Computed values

InB$_4$PAs$_4$ in I$\bar{4}$, No. 82 / DFT-PBEsol / average high-frequency dielectric constant 12.35 / isotropically averaged refractive index n(λ → ∞) 3.514
L10 AuCu in P4/mmm, No. 123 / DFT-PBEsol / lowest Γ-point phonon frequency excluding acoustic modes (imaginary reported as negative) 142.5 cm^-1